Simulation summary

| formula | case | functional | remark | log10 of the forward rate constant in s⁻¹ (200 °C) | log10 of the forward rate constant in s⁻¹ (300 °C) | log10 of the forward rate constant in s⁻¹ (400 °C) |
|---|---|---|---|---|---|---|
| MoO<sub>2</sub>Br<sub>2</sub>(a) → MoOBr<sub>2</sub>(a) + O(a) on the Mo(110) surface with a preadsorbed hydrogen density of 10.7 atoms/nm² | surface cell area 1.12 nm² | harmonic transition-state theory on RPBE//rev-vdW-DF2 | it may split as it lands; the layer rearranges into a higher form than its reference, and a lower one may exist; may be too fast, as any rise to the separated fragments isn't counted | 7.6 | 8.5 | 9.2 |